Computed values

1. ZrNiCuSi2 (space group I-4m2, tetragonal): GGA-PBEsol elastic stiffness c33 288.4 GPa, elastic stiffness c44 105.6 GPa, polycrystalline Poisson's ratio ν (Hill average) 0.278, vL (polycrystal) 6.717 km/s, polycrystalline shear wave velocity 3.726 km/s, θD from the mean sound velocity 516.6 K
2. Ag2Al3 (space group P-3m1): GGA-PBEsol (remark: without LO-TO splitting) maximum zone-center phonon frequency (no LO-TO splitting) 295 cm^-1